DFT results

Formula & Space group & System & Theory & Remark & Result \\
\hline
KNaGdTaO5 & P4/nmm & F substituting for O (4-fold site), 1 in 20 & HSE06 hybrid DFT & doubtful: it includes the strain energy of another functional's geometry & ΔE_sub 1.3 eV \\
Al₂Nb₃C & P4₁32, no. 213 & substitutional O on the C site, 1 in 4 & HSE06 hybrid DFT & doubtful: it includes the strain energy of another functional's geometry & ΔE_sub -2.4 eV \\
MgRb₂Cl₂Br₂ & I4/mmm, no. 139 & neutral Mg-site vacancy, 35-atom cell & PBEsol+D3 & - & total spin magnetic moment of the cell 2 μ_B; largest atomic spin magnetic moment 0.375 μ_B \\
Ca₂AsH & P4/nmm, no. 129 & (100)-oriented surface, 8.7 Å film & HSE06 hybrid DFT & - & surface formation energy 0.6 J m-2 \\
PdFeSb₄ & P2₁/c, no. 14 & (010)-oriented surface, 6.4 Å film & r2SCAN meta-GGA & - & mean nearest-neighbour distance 2.467 Å; geometric slab thickness excluding atomic radii 4.685 Å; closest atom–atom distance 2.430 Å \\
hexagonal YSi₂ & - & substitutional Pd on the Si site, 1 in 16 & r2SCAN+SOC & - & ΔE_sub -3.0 eV \\
Al₃N₂As & P6₃mc, no. 186 & neutral Al-site vacancy (next to 1 N), 48-atom cell, from the pure elements & HSE06 hybrid DFT & doubtful: it includes the strain energy of another functional's geometry & formation energy E_f -1.2 eV \\
FeYC & P4₂/mmc, no. 131 & substitutional Sr on the Y site, 1 in 8 & HISS & - & average DOS within approximately ±0.4 eV of the Fermi level 0.223 states/eV per atom; spin polarisation of the electronic states near the Fermi level 17.98 %; largest atomic spin magnetic moment 2.691 μ_B \\
Mg2Cd4Se2S3Te & Cm & - & r2SCAN meta-GGA & - & harmonic average of the effective mass of holes over crystal directions 0.465 m0; alloy formation enthalpy from the Cm parent compounds Mg₂Cd₄Se₅Te and Mg₂Cd₄S₅Te -1.525 meV/atom \\
Ta3VCr7Al & P3m1 & neutral Cr vacancy (site 2 of 3), 36-atom cell, from the pure elements & PET-OMat-S (machine-learned potential) & - & formation energy E_f 2.6 eV \\
Zn₃Cd₅S₃Se₅ & P3m1, no. 156 & - & DFT (PBEsol) & - & G_VRH 18.47 GPa; Hill-averaged Young's modulus 50.03 GPa; elastic stiffness constant C11 78.05 GPa; elastic stiffness constant C12 44.13 GPa \\
Ga₄NiGd & P2₁/m, no. 11 & - & DFT (PBEsol) & - & average DOS within approximately ±0.4 eV of the Fermi level 0.394 states/eV per atom; spin polarisation of the electronic states near the Fermi level -21.11 %; largest atomic spin magnetic moment 6.903 μ_B \\
AuBa₂N₂ & C2/c, no. 15 & (010)-oriented surface, 4.3 Å film & r2SCAN+D4 & doubtful: the gap is so narrow that the bands may be crossed or inverted & calculated band gap 0.1 eV \\
Fe₃Ti₂Sb₂ & R3m, no. 160 & substitutional Se on the Sb site (13-fold site), 1 in 8 & MGGAC & doubtful: the moment doesn't fit the electron count, so bands are partly filled on this k-mesh & calculated electronic gap between occupied and empty levels 0.000 eV \\
SnRhSr & P4/nmm, no. 129 & (100)-oriented surface, 9.0 Å film & PET-OMAD-S (machine-learned potential) & - & surface formation energy 0.7 J m-2 \\
Ga₇In & I4/mmm, no. 139 & - & PET-OMat-S (machine-learned potential) & doubtful: it relaxed to a cell whose proportions differ from the given one's by over 8% & volume 20 Å³/atom \\